DFT results

| Compound | Symmetry | Case | Functional | Result |
|---|---|---|---|---|
| LaHf2Ir2 | I4/mmm | - | DFT-PBEsol | elastic constant C33 193.2 GPa; elastic constant C44 25.53 GPa; Poisson's ratio (Hill average) 0.388; longitudinal speed of sound in a polycrystal 3.746 km/s; transverse speed of sound in a polycrystal 1.604 km/s; elastic Debye temperature 192.9 K |
| NbNi2Zn3 | P4/mmm | (101) surface, 10.9 Å film | DFT (LDA) | density of states within about 0.2 eV of the Fermi level 0.687 states/eV per atom |